Relaxed structures from a DFT study of SiHCl3 adsorbed on bare bixbyite In2O3(111)

They can include metastable forms and reference structures, such as a clean host or a free molecule. Learned potentials proposed many of the starting structures, and made any amorphous part.

A slab (Cl3HIn48O72Si), relaxed in r2SCAN+rVV10 with the first 40 atoms held:
125
Lattice="14.3236 0 0 -7.1618 12.4046 0 0 0 29" pbc="T T F"
O -0.072 6.263 5
O 1.769 9.211 5
O -1.705 9.331 5
O 3.417 6.011 5.369
O -3.668 6.436 5.37
O 0.243 12.359 5.369
O 10.505 0.03 5.508
O 8.788 2.981 5.468
O 1.933 3.287 5.507
O 5.347 3.3 5.468
O 7.343 6.12 5.468
O 9.039 9.083 5.508
In -0.003 8.268 5.784
In 6.966 1.944 5.857
In 9.152 5.06 5.857
In 5.36 5.396 5.857
In -1.804 5.543 5.966
In 3.259 8.071 5.965
In -1.462 11.191 5.966
In 10.611 2.016 6.104
In 3.6 2.203 6.105
In 1.517 5.307 6.093
In 7.268 8.181 6.105
In -3.327 8.433 6.094
In 1.802 11.065 6.093
In 0.326 2.225 6.333
In -5.4 11.005 6.333
In 5.066 11.575 6.333
O 1.904 0.682 6.372
O 12.775 1.308 6.37
O 6.798 10.41 6.373
O 5.116 0.781 6.595
O 11.085 4.04 6.595
O 5.277 7.579 6.595
O -0.346 4.232 6.854
O 3.665 9.989 6.854
O -3.326 10.585 6.854
O 1.596 7.308 7.069
O -1.633 7.364 7.07
O 0.03 10.133 7.069
O 7.219 2.199 7.957
O 5.454 5.05 7.957
O 8.806 5.152 7.958
O 10.518 1.814 8.234
O 3.47 2.385 8.233
O 7.49 8.2 8.233
O 1.927 4.866 8.37
O -3.915 8.294 8.368
O 1.977 11.642 8.37
O 0.307 1.988 8.469
O -5.598 11.138 8.467
O 5.28 11.68 8.468
In 2.044 0.824 8.827
In 5.348 1.288 8.754
In 12.581 1.358 8.834
In 10.528 3.986 8.753
In 5.602 7.123 8.752
In 6.85 10.217 8.824
In -0.004 4.134 8.976
In 7.16 4.133 8.972
In -3.583 10.334 8.974
In 3.576 10.335 8.974
In 1.737 6.91 9.117
In -2.05 7.443 9.12
In 0.306 10.455 9.123
In 8.717 1.143 9.191
In 3.79 4.279 9.187
In 8.971 6.976 9.19
O -0.311 6.281 9.485
O 1.877 8.991 9.487
O -1.57 9.533 9.481
O -1.936 3.4 9.583
O 5.182 9.029 9.572
O -3.256 12.376 9.573
O 6.83 0.071 9.712
O 10.849 5.88 9.711
O 3.8 6.451 9.706
O 5.511 3.115 9.985
O 8.866 3.219 9.988
O 7.099 6.068 9.988
O 1.625 0.904 10.877
O 12.719 0.957 10.885
O 7.128 10.541 10.875
O 0.339 4.037 11.099
O -3.843 10.082 11.092
O 3.494 10.682 11.093
O 3.234 4.224 11.347
O 9.201 7.483 11.349
O 9.044 0.695 11.35
In -0.33 6.046 11.621
O 1.544 6.964 11.597
O -1.914 7.583 11.571
In 2.09 9.102 11.627
In -1.764 9.667 11.619
O 0.358 10.274 11.56
In 7.056 0.087 11.844
In 10.72 6.063 11.839
In 3.71 6.246 11.834
In 5.362 9.604 11.839
In -3.844 12.24 11.846
In -1.525 2.96 11.859
In 11.055 0.191 11.989
In 1.797 2.725 11.982
In 8.622 9.48 11.978
In 8.961 2.871 12.088
In 5.165 3.207 12.084
In 7.354 6.323 12.088
In 7.156 12.402 12.164
O -1.937 4.981 12.448
O 3.836 8.226 12.415
O -1.895 11.598 12.416
O 6.974 2.156 12.483
O 8.975 4.968 12.485
O 5.533 5.284 12.482
O 3.659 1.834 12.586
O 10.901 2.254 12.592
O 6.921 8.315 12.584
O -5.463 11.341 12.948
O 0.066 2.003 12.952
O 5.386 11.453 12.954
Cl 2.439 9.954 14.602
Cl -0.765 9.073 14.657
Cl 0.143 12.313 14.898
Si 0.613 10.396 15.386
H 0.654 10.258 16.842

A slab (Cl3HIn48O72Si), relaxed in r2SCAN+rVV10 with the first 40 atoms held:
125
Lattice="14.3236 0 0 -7.1618 12.4046 0 0 0 29" pbc="T T F"
O -0.072 6.263 5
O 1.769 9.211 5
O -1.705 9.331 5
O 3.417 6.011 5.369
O -3.668 6.436 5.37
O 0.243 12.359 5.369
O 10.505 0.03 5.508
O 8.788 2.981 5.468
O 1.933 3.287 5.507
O 5.347 3.3 5.468
O 7.343 6.12 5.468
O 9.039 9.083 5.508
In -0.003 8.268 5.784
In 6.966 1.944 5.857
In 9.152 5.06 5.857
In 5.36 5.396 5.857
In -1.804 5.543 5.966
In 3.259 8.071 5.965
In -1.462 11.191 5.966
In 10.611 2.016 6.104
In 3.6 2.203 6.105
In 1.517 5.307 6.093
In 7.268 8.181 6.105
In -3.327 8.433 6.094
In 1.802 11.065 6.093
In 0.326 2.225 6.333
In -5.4 11.005 6.333
In 5.066 11.575 6.333
O 1.904 0.682 6.372
O 12.775 1.308 6.37
O 6.798 10.41 6.373
O 5.116 0.781 6.595
O 11.085 4.04 6.595
O 5.277 7.579 6.595
O -0.346 4.232 6.854
O 3.665 9.989 6.854
O -3.326 10.585 6.854
O 1.596 7.308 7.069
O -1.633 7.364 7.07
O 0.03 10.133 7.069
O 5.435 5.039 7.947
O 8.797 5.132 7.948
O 7.221 2.194 7.954
O 10.514 1.817 8.23
O 3.466 2.381 8.234
O 7.482 8.207 8.232
O -3.913 8.297 8.347
O 1.939 4.862 8.357
O 1.978 11.637 8.381
O 0.312 1.981 8.474
O -5.599 11.143 8.472
O 5.308 11.665 8.479
In 5.362 1.297 8.738
In 2.044 0.825 8.802
In 12.57 1.363 8.797
In 10.532 4.002 8.775
In 5.598 7.127 8.755
In 6.883 10.211 8.895
In 0.003 4.138 8.965
In 7.148 4.125 8.967
In -3.595 10.32 8.972
In 3.587 10.336 8.985
In 1.739 6.91 9.114
In 8.97 6.946 9.135
In -2.051 7.437 9.128
In 0.288 10.45 9.128
In 8.719 1.141 9.195
In 3.79 4.283 9.187
O -0.294 6.266 9.451
O 1.877 8.999 9.485
O -1.607 9.572 9.507
O -3.246 12.385 9.543
O -1.926 3.393 9.567
O 5.215 9.045 9.627
O 6.827 0.07 9.718
O 10.852 5.879 9.73
O 3.799 6.464 9.712
O 5.501 3.104 9.983
O 8.858 3.207 9.983
O 7.047 6.036 9.962
O 12.675 0.96 10.844
O 1.638 0.839 10.892
O 7.251 10.526 10.983
O 0.341 4.028 11.084
O -3.911 10.189 11.121
O 3.498 10.677 11.11
O 9.118 7.457 11.175
O 3.225 4.217 11.345
O 9.041 0.688 11.355
O -1.867 7.587 11.43
In -0.333 6.039 11.59
O 1.545 6.955 11.572
In 2.083 9.097 11.623
O 0.34 10.251 11.596
In -1.82 9.644 11.674
In -3.74 12.3 11.722
In 7.069 0.072 11.846
In -1.564 2.999 11.829
In 3.695 6.25 11.843
In 10.702 6.21 11.933
In 5.376 9.586 11.89
In 14.252 0.032 12.043
In 11.038 0.194 11.987
In 1.786 2.722 11.974
In 8.956 2.901 12.088
In 5.173 3.215 12.084
In 7.342 6.3 12.056
In 8.704 9.327 12.078
O -1.955 5.015 12.413
O 3.81 8.235 12.447
O -1.881 11.596 12.443
O 6.973 2.145 12.469
O 8.968 4.988 12.463
O 5.512 5.283 12.479
O 3.658 1.83 12.557
O 10.893 2.256 12.575
O 6.914 8.283 12.602
O 0.034 1.989 12.885
O 5.407 11.47 12.931
O -5.412 11.436 13.165
Cl -3.874 8.262 13.768
Si -5.207 11.46 14.787
H -3.845 11.051 15.152
Cl 1.638 0.929 15.522
Cl 7.761 10.183 15.611

A slab (Cl3HIn48O72Si), relaxed in r2SCAN+rVV10 with the first 40 atoms held:
125
Lattice="14.3236 0 0 -7.1618 12.4046 0 0 0 29" pbc="T T F"
O -0.072 6.263 5
O 1.769 9.211 5
O -1.705 9.331 5
O 3.417 6.011 5.369
O -3.668 6.436 5.37
O 0.243 12.359 5.369
O 10.505 0.03 5.508
O 8.788 2.981 5.468
O 1.933 3.287 5.507
O 5.347 3.3 5.468
O 7.343 6.12 5.468
O 9.039 9.083 5.508
In -0.003 8.268 5.784
In 6.966 1.944 5.857
In 9.152 5.06 5.857
In 5.36 5.396 5.857
In -1.804 5.543 5.966
In 3.259 8.071 5.965
In -1.462 11.191 5.966
In 10.611 2.016 6.104
In 3.6 2.203 6.105
In 1.517 5.307 6.093
In 7.268 8.181 6.105
In -3.327 8.433 6.094
In 1.802 11.065 6.093
In 0.326 2.225 6.333
In -5.4 11.005 6.333
In 5.066 11.575 6.333
O 1.904 0.682 6.372
O 12.775 1.308 6.37
O 6.798 10.41 6.373
O 5.116 0.781 6.595
O 11.085 4.04 6.595
O 5.277 7.579 6.595
O -0.346 4.232 6.854
O 3.665 9.989 6.854
O -3.326 10.585 6.854
O 1.596 7.308 7.069
O -1.633 7.364 7.07
O 0.03 10.133 7.069
O 5.434 5.032 7.943
O 7.208 2.205 7.951
O 8.803 5.146 7.953
O 10.523 1.816 8.239
O 3.47 2.389 8.224
O 7.478 8.204 8.23
O -3.91 8.294 8.338
O 1.935 4.862 8.362
O 1.982 11.638 8.388
O 0.301 1.976 8.469
O -5.607 11.141 8.475
O 5.288 11.666 8.478
In 5.6 7.098 8.733
In 2.061 0.826 8.791
In 5.341 1.288 8.751
In 12.58 1.347 8.832
In 10.539 4.011 8.784
In 6.87 10.208 8.854
In 0.004 4.128 8.972
In 7.15 4.133 8.969
In -3.583 10.324 8.976
In 3.578 10.339 8.974
In 1.738 6.913 9.118
In -2.052 7.436 9.13
In 0.29 10.452 9.127
In 8.696 1.158 9.16
In 3.787 4.278 9.187
In 8.975 6.966 9.161
O -0.293 6.257 9.452
O 1.899 9.011 9.511
O -1.58 9.555 9.491
O -1.927 3.361 9.605
O 5.177 9.011 9.559
O -3.258 12.379 9.564
O 6.819 0.068 9.699
O 3.796 6.459 9.713
O 10.85 5.885 9.754
O 5.502 3.108 9.986
O 8.858 3.221 9.976
O 7.046 6.043 9.967
O 1.653 0.942 10.838
O 12.706 0.882 10.91
O 7.078 10.528 10.951
O 0.336 4.03 11.1
O -3.865 10.116 11.082
O 9.092 7.501 11.204
O 3.607 10.681 11.154
O 8.999 0.705 11.292
O 3.223 4.222 11.341
O -1.852 7.589 11.436
In -0.342 6.04 11.595
O 1.541 6.962 11.581
In 2.075 9.108 11.649
O 0.36 10.275 11.585
In 5.385 9.447 11.735
In -1.816 9.651 11.656
In 7.033 0.089 11.832
In 3.684 6.237 11.84
In -3.829 12.242 11.839
In 10.954 0.24 11.891
In -1.546 2.996 11.858
In 0.078 0.028 12.028
In 1.797 2.739 11.986
In 10.698 6.252 11.967
In 8.938 2.927 12.078
In 5.162 3.211 12.088
In 7.351 6.32 12.061
In 8.711 9.416 12.155
O -1.965 5.012 12.421
O 3.803 8.232 12.442
O -1.888 11.593 12.437
O 6.974 2.153 12.472
O 8.965 4.998 12.468
O 5.512 5.291 12.474
O 3.653 1.837 12.58
O 10.883 2.249 12.556
O 6.903 8.296 12.624
O 0.039 1.981 12.916
O -5.484 11.391 12.936
O 5.412 11.495 13.153
Cl -3.881 8.165 13.816
Cl 2.829 11.627 14.521
Si 4.924 11.42 14.685
H 12.547 0.11 15.544
Cl 5.302 9.628 15.535

A slab (Cl3HIn48O72Si), relaxed in r2SCAN+rVV10 with the first 40 atoms held:
125
Lattice="14.3236 0 0 -7.1618 12.4046 0 0 0 29" pbc="T T F"
O -0.072 6.263 5
O 1.769 9.211 5
O -1.705 9.331 5
O 3.417 6.011 5.369
O -3.668 6.436 5.37
O 0.243 12.359 5.369
O 10.505 0.03 5.508
O 8.788 2.981 5.468
O 1.933 3.287 5.507
O 5.347 3.3 5.468
O 7.343 6.12 5.468
O 9.039 9.083 5.508
In -0.003 8.268 5.784
In 6.966 1.944 5.857
In 9.152 5.06 5.857
In 5.36 5.396 5.857
In -1.804 5.543 5.966
In 3.259 8.071 5.965
In -1.462 11.191 5.966
In 10.611 2.016 6.104
In 3.6 2.203 6.105
In 1.517 5.307 6.093
In 7.268 8.181 6.105
In -3.327 8.433 6.094
In 1.802 11.065 6.093
In 0.326 2.225 6.333
In -5.4 11.005 6.333
In 5.066 11.575 6.333
O 1.904 0.682 6.372
O 12.775 1.308 6.37
O 6.798 10.41 6.373
O 5.116 0.781 6.595
O 11.085 4.04 6.595
O 5.277 7.579 6.595
O -0.346 4.232 6.854
O 3.665 9.989 6.854
O -3.326 10.585 6.854
O 1.596 7.308 7.069
O -1.633 7.364 7.07
O 0.03 10.133 7.069
O 7.206 2.215 7.949
O 8.804 5.173 7.946
O 5.45 5.049 7.953
O 10.523 1.819 8.23
O 3.477 2.386 8.23
O 7.487 8.207 8.233
O 1.98 11.64 8.35
O 1.924 4.868 8.38
O -3.923 8.291 8.358
O 0.284 1.97 8.479
O -5.605 11.138 8.475
O 5.285 11.678 8.471
In 5.599 7.109 8.739
In 2.058 0.832 8.791
In 5.362 1.277 8.776
In 10.531 3.99 8.754
In 6.849 10.215 8.798
In 12.557 1.338 8.89
In -0.006 4.126 8.984
In 7.157 4.148 8.969
In -3.58 10.33 8.965
In 3.573 10.355 8.977
In 8.691 1.158 9.137
In 1.741 6.927 9.128
In -2.05 7.439 9.115
In 0.303 10.459 9.129
In 3.788 4.278 9.192
In 8.972 6.976 9.184
O -0.31 6.275 9.485
O 1.932 9.007 9.508
O 5.184 9.019 9.548
O -1.592 9.522 9.45
O -1.939 3.366 9.623
O -3.262 12.371 9.566
O 6.827 0.063 9.734
O 10.856 5.88 9.711
O 3.805 6.449 9.714
O 5.507 3.125 9.982
O 8.863 3.281 9.963
O 7.095 6.086 9.985
O 1.663 0.944 10.84
O 7.066 10.558 10.886
O 12.642 0.866 10.974
O 0.333 4.031 11.11
O -3.846 10.098 11.086
O 3.621 10.695 11.135
O 9.063 0.778 11.176
O 9.197 7.5 11.341
O 3.236 4.222 11.354
O 0.341 10.221 11.428
In -0.329 6.048 11.622
O 1.54 6.979 11.593
O -1.917 7.586 11.571
In -1.765 9.67 11.59
In 2.099 9.153 11.675
In 5.358 9.491 11.738
In 10.722 6.075 11.841
In 3.686 6.237 11.842
In -3.786 12.253 11.836
In 7.191 0.026 11.94
In -1.552 2.952 11.887
In 0.062 0.047 12.007
In 1.809 2.745 11.989
In 8.627 9.494 11.963
In 10.885 0.2 12.095
In 8.945 2.892 12.057
In 5.194 3.191 12.088
In 7.355 6.318 12.086
O -1.939 4.983 12.445
O 3.819 8.222 12.423
O -1.843 11.585 12.415
O 6.996 2.141 12.462
O 8.977 4.987 12.479
O 5.531 5.288 12.467
O 3.665 1.837 12.58
O 10.876 2.275 12.609
O 6.923 8.328 12.573
O 0.065 1.977 12.925
O -5.475 11.373 12.893
O 5.471 11.419 13.158
Cl 1.902 11.638 13.769
Si 5.64 11.323 14.781
H 7.055 11.231 15.16
Cl 4.668 9.665 15.462
Cl 11.993 0.59 15.618
